ScRhNiCd (F-43m, cubic); HSE06 (remark: without LO-TO splitting); ω_max(Γ): 222 cm-1
ZrTa2Rh9 (P-3m1, trigonal), +1% uniaxial strain along [11-20]; r²SCAN (remark: without LO-TO splitting); ω_max(Γ): 249 cm-1
LaHfSbO6 (P312); r2SCAN+D3(BJ)-ATM (remark: without LO-TO splitting); ω_max(Γ): 665 cm-1
Na2CuAs (Cmcm, orthorhombic); LDA (remark: without LO-TO splitting); ω_max(Γ): 314 cm-1
MgBePH (P3m1); HSE06 (remark: without LO-TO splitting); ω_max(Γ): 1534 cm-1
Ga2At3 (I41/amd), +0.75% biaxial strain in the (110) plane; PET-MAD-S 1.6 (machine-learned potential) (remark: without LO-TO splitting); ω_max(Γ): 124 cm-1
CuInSiTe4 (I-4, tetragonal); PBEsol (remark: without LO-TO splitting); ω_max(Γ): 347 cm-1
CaPtGe (Imm2); r²SCAN (remark: without LO-TO splitting); ω_max(Γ): 236 cm-1